## trigonal Ge6 S1 Se3 Te2 (P3m1), (0001) plane strained biaxially by +3%, remaining dimensions unchanged
PET-MAD-S 1.6 (machine-learned potential) results
E(ε) − E(0): 14.24 meV per atom
average in-plane normal stress (+ tensile, − compressive): 2.916 GPa

## orthorhombic BaFePtP2 (barium iron platinum phosphide) (F222), -4.5% [110] uniaxial strain, lateral dimensions fixed
CHGNet 0.3.0 (machine-learned potential) results
E(ε) − E(0): 11.21 meV per atom
uniaxial tensile stress (negative in compression): -4.371 GPa

## NiAs-type BaO, -1% (10-10) biaxial strain
DFT-PBEsol results
E(ε) − E(0): 1.836 meV per atom
average in-plane normal stress (+ tensile, − compressive): -1.377 GPa

## orthorhombic O1 S3 Sc2 Sr1 (Cmc21), +0.75% (001) biaxial strain
DFT-r2SCAN results
E(ε) − E(0): 0.764 meV per atom
average in-plane normal stress (+ tensile, − compressive): 0.922 GPa

## monoclinic CoPt4Ni3Si4 (cobalt platinum nickel silicide) (Pm), +3% (001) biaxial strain
SevenNet-0 (machine-learned potential) results
E(ε) − E(0): 13.62 meV per atom
average in-plane normal stress (+ tensile, − compressive): 5.678 GPa

## trigonal Al2 Ga4 P1 Sb5 (P3m1), +2.25% [1-100] uniaxial strain, lateral dimensions fixed
DFT-PBEsol results
E(ε) − E(0): 3.876 meV per atom
uniaxial tensile stress (negative in compression): 2.157 GPa

## orthorhombic RhSn2 intermetallic (Cmce), +2% [100] uniaxial strain, lateral dimensions fixed
DFT-r2SCAN results
E(ε) − E(0): 4.513 meV per atom
uniaxial tensile stress (negative in compression): 3.526 GPa

## monoclinic Bi1 Cd4 Na4 P2 Sb1 (Pm), [100]–[010] shear strain: +2.25%
BEEF-vdW results
E(ε) − E(0): 0.712 meV per atom
shear component of the stress tensor: 0.370 GPa

## cubic Ti3GaC (titanium gallium carbide) (Pm-3m), +3% (001) biaxial strain
PET-OMat-S (machine-learned potential) results
E(ε) − E(0): 24.52 meV per atom
average in-plane normal stress (+ tensile, − compressive): 8.616 GPa

## hexagonal MgIn2S4 (magnesium indium sulfide) (P63mc), -1% strain applied along the [1-100] axis
rev-vdW-DF2 results
E(ε) − E(0): 0.418 meV per atom
uniaxial tensile stress (negative in compression): -0.527 GPa

## Pb2BiTaO6 (C2/m), -3% biaxial strain in the (100) plane
MACE-MPA-0 (machine-learned potential) results
E(ε) − E(0): 20.28 meV per atom
average in-plane normal stress (+ tensile, − compressive): -7.201 GPa

## orthorhombic MgZrPd2 intermetallic (Cmmm), +1.5% (100) biaxial strain
PET-OMAD-S (machine-learned potential) results
remark: doubtful: it relaxed to a cell whose proportions differ from the given one's by over 8%
E(ε) − E(0): 2.743 meV per atom
average in-plane normal stress (+ tensile, − compressive): 1.710 GPa

## triclinic La4Y3AlO12 (lanthanum yttrium aluminum oxide) (P-1), -2.4% (100) biaxial strain
DFT-r2SCAN results
E(ε) − E(0): 12.40 meV per atom
average in-plane normal stress (+ tensile, − compressive): -5.714 GPa

## hexagonal Al3 Cu1 Li1 Ni1 Y3 (P-62c), +1.6% (0001) biaxial strain
CHGNet 0.3.0 (machine-learned potential) results
E(ε) − E(0): 1.750 meV per atom
average in-plane normal stress (+ tensile, − compressive): 0.750 GPa

## RbKCu4Cl4I2 (Pm), +4.5% biaxial strain in the (100) plane
DFT-PBEsol results
E(ε) − E(0): 4.510 meV per atom
average in-plane normal stress (+ tensile, − compressive): 0.596 GPa

## monoclinic Al4 C4 Fe1 Mn1 Mo6 (Cm), +2.4% [010] uniaxial strain, lateral dimensions fixed
MACE-MPA-0 (machine-learned potential) results
E(ε) − E(0): 6.079 meV per atom
uniaxial tensile stress (negative in compression): 6.306 GPa

## rhombohedral CoPtCu5 intermetallic (R3m), -2.4% (0001) biaxial strain
DFT-r2SCAN results
remark: doubtful
E(ε) − E(0): 19.27 meV per atom

## monoclinic Ag2 C1 O3 (P21/m), -0.75% strain applied along the [100] axis
DFT-PBEsol results
E(ε) − E(0): 0.161 meV per atom
uniaxial tensile stress (negative in compression): -0.299 GPa

## Au8In (I4/mmm), -1.5% uniaxial strain along [110]
DFT-PBEsol results
E(ε) − E(0): 0.574 meV per atom
uniaxial tensile stress (negative in compression): -0.455 GPa

## Na4MgSi2Se6 (C2), -3% uniaxial strain along [100], other dimensions held
DFT-r2SCAN results
E(ε) − E(0): 4.850 meV per atom
uniaxial tensile stress (negative in compression): -2.260 GPa

## trigonal Al1 In3 P2 Sb2 (P3m1), +1% (10-10) biaxial strain
PET-OMAD-S (machine-learned potential) results
E(ε) − E(0): 1.507 meV per atom
average in-plane normal stress (+ tensile, − compressive): 0.871 GPa

## Ge2SiN4 (Fd-3m), -0.75% biaxial strain in the (001) plane
PET-OMat-S (machine-learned potential) results
E(ε) − E(0): 1.604 meV per atom
average in-plane normal stress (+ tensile, − compressive): -3.612 GPa

## Bi2 Br1 Cl1 O2, two-dimensional crystal, isotropic in-plane strain of +1%
DFT-r2SCAN results
E(ε) − E(0): 1.772 meV per atom
average in-plane stress σ_2D (+ tensile, − compressive): 1.299 N/m

## Fe7Ni3 (C2/m), -1% uniaxial strain along [001]
EAM (force field) results
E(ε) − E(0): 0.528 meV per atom
uniaxial tensile stress (negative in compression): -1.115 GPa

## 36H-SiC (P3m1), [0001]–[11-20] shear strain: +4.5%
DFT-r2SCAN results
E(ε) − E(0): 11.37 meV per atom
shear component of the stress tensor: 7.814 GPa

## tetragonal V5CoSi2 (vanadium cobalt silicide) (P-4m2), +3.6% [110] uniaxial strain, lateral dimensions fixed
MACE-MPA-0 (machine-learned potential) results
E(ε) − E(0): 15.43 meV per atom
uniaxial tensile stress (negative in compression): 10.53 GPa

## tetragonal Ta5W3 intermetallic (P4/mmm), -2.4% strain applied along the [001] axis
EAM (force field) results
E(ε) − E(0): 6.240 meV per atom
uniaxial tensile stress (negative in compression): -4.786 GPa

## CB4Cl6O (R3m), +3% shear strain between [0001] and [11-20]
r2SCAN+D3(BJ) results
E(ε) − E(0): 0.232 meV per atom
shear component of the stress tensor: 0.114 GPa

## trigonal As3 Ga8 Sb5 (P3m1), [11-20]–[1-100] shear strain: +2.25%
SevenNet-0 (machine-learned potential) results
E(ε) − E(0): 0.764 meV per atom
shear component of the stress tensor: 0.394 GPa

## InAlTe2 (Cm), +1.5% uniaxial strain along [100]
SevenNet-l3i5 (machine-learned potential) results
E(ε) − E(0): 0.740 meV per atom
uniaxial tensile stress (negative in compression): 0.475 GPa

## tetragonal Rh8Cu intermetallic (I4/mmm), [001]–[100] shear strain: +1.5%
SevenNet-l3i5 (machine-learned potential) results
E(ε) − E(0): 1.394 meV per atom
shear component of the stress tensor: 2.124 GPa

## rhombohedral In4 S1 Se1 Te2 (R3m), (0001) plane strained biaxially by +2.25%, remaining dimensions unchanged
r2SCAN+D3(BJ) results
E(ε) − E(0): 7.997 meV per atom
average in-plane normal stress (+ tensile, − compressive): 1.712 GPa